Rb2O in R-3m, (11-20) surface, 4.2 Å film / DFT-PBEsol (remark: doubtful: the cells may differ in a second way, such as a distortion that only some of them made, so their differences needn't come from the stated change) / γ_surf 0.1 J/m2
MgTl2Cl4 in C2/m, #12, (100)-oriented surface, slab thickness = 11.6 Å / HISS (remark: doubtful: it includes the strain energy of another functional's geometry) / γ_surf 0.1 J/m2